## NbRu3O8 in C2/m, at 5 GPa
GGA-PBEsol results
cell parameter a: 9.152 Å
cell length b: 6.004 Å
c: 4.592 Å
mass per unit volume: 6.900 g/cm3
mean nearest-neighbour distance: 1.945 Å

## ordered MgTe0.2Se0.8 in Immm, +2% biaxial strain parallel to (100)
HSE results
cell parameter a: 3.882 Å
cell length b: 5.678 Å
c: 20.05 Å
mass per unit volume: 4.248 g/cm3
mean nearest-neighbour distance: 2.735 Å
minimum first-shell distance around Se: 2.701 Å